Task: estimate the SCAN+rVV10 result for Ag4 Cs1 K1 Rb2 S4 (space group C2/m).
Answer: mean atomic volume 26.6 Å³/atom

Task: estimate the HSE06 hybrid DFT result for Cd3HgBi4As4 (space group P3m1).
Answer: mean atomic volume 27.0 Å³/atom